DFT results

RhVGe (No. 11) | DFT (PBE) | ΔE_f -0.41 eV per atom
NbSiC₂ (No. 164) | PET-OMAD-S (machine-learned potential) | ΔE_f 0.17 eV per atom
Sc₂Ge₂Te₅ (No. 164) | rev-vdW-DF2 | ΔE_f -0.70 eV per atom
Sc₂BN₃ (No. 164) | SevenNet-l3i5 (machine-learned potential) | ΔE_f -0.72 eV per atom
Sn₃PbGe₄ (No. 38) | DFT (PBE) | ΔE_f 0.08 eV per atom
CoMn₆LaO₁₂ (No. 12) | PBE+U | ΔE_f -2.16 eV per atom
TaNbS2Se2 (P3m1) | vdW-DF2 (remark: doubtful: it includes the strain energy of another functional's geometry) | ΔE_f -0.89 eV per atom
ordered InTe₀.₅S₀.₅ (No. 69) | DFT (PBEsol) | ΔE_f -0.31 eV per atom